SevenNet-l3i5 (machine-learned potential) run on CdZnSe2 (R3m), +2% biaxial strain in the (0001) plane, other dimensions held finished: strain energy = 7.144 meV per atom, mean in-plane stress (negative in compression) = 2.064 GPa
HSE06 run on Y2LuAlS6 (R3), on the lattice of Y2ScAlS6 finished: calculated direct gap E_g,dir = 3.472 eV
r2SCAN run on orthorhombic CsYHgSe3 (Cmcm) (remark: without LO-TO splitting) finished: highest phonon wavenumber at q = 0 (without LO–TO splitting) = 204 1/cm
HSE06 run on tetragonal InScB2Sb4 (I-42m) (remark: doubtful: it includes the strain energy of another functional's geometry) finished: formation energy per atom = 0.17 eV per atom
r2SCAN run on monoclinic CaHOAt (C2/m) finished: cell volume per atom = 22.4 A^3/atom
PBEsol run on orthorhombic Mn2RhB2 (Cmmm) finished: cell volume per atom = 9.3 A^3/atom
PBEsol run on triclinic Ba2Ca2GaSn (P-1) finished: bulk elastic modulus = 22 GPa
SOGGA run on B2NP (R3m), +1.5% biaxial strain in the (0001) plane, other dimensions held finished: strain energy = 5.990 meV per atom, mean in-plane stress (negative in compression) = 7.594 GPa
WC run on ZrIrCoAl (F-43m), +1.2% biaxial strain in the (001) plane finished: net spin moment = 0.25 μB/atom
r2SCAN+rVV10 run on trigonal TaZr2Se6 (P-3m1) finished: mean density of states in a window of roughly ±0.2 eV centred on E_F = 0.318 states/eV per atom
LDA run on Ca2ScTaO6 (Fm-3m) finished: effective mass of electrons = 0.51 m0
r2SCAN run on rhombohedral Sc6WO12 (R-3) (remark: without LO-TO splitting) finished: highest phonon wavenumber at q = 0 (without LO–TO splitting) = 840 1/cm
AM05+U run on cubic MgIn2ZnF6 (Fm-3m) finished: cell volume per atom = 13.4 A^3/atom
MACE-MPA-0 (machine-learned potential) run on monoclinic Sc3BiSe4Te2 (Cm) (remark: doubtful: it includes the strain energy of another functional's geometry) finished: formation energy per atom = -1.22 eV per atom
r2SCAN run on tetragonal RbLiCdS2 (I-4m2) finished: static relative permittivity = 10.2
HSE06 run on orthorhombic NbCu (Cmcm), using the NbIr cell parameters finished: calculated E_gap = 0.00 eV